{"formula": "[Co(SO3)(H2O)5] in aqueous solution", "case": "octahedral, quartet, ligand bound by 1 O; ligand, in any protonation state: sulfite", "xc": "ωB97M-V/SMD//B3LYP-D4 with no outer waters", "Wiberg bond order from Co to the ligand's O": 0.23, "lowest Wiberg bond order from Co to water": 0.14, "highest Wiberg bond order from Co to water": 0.17}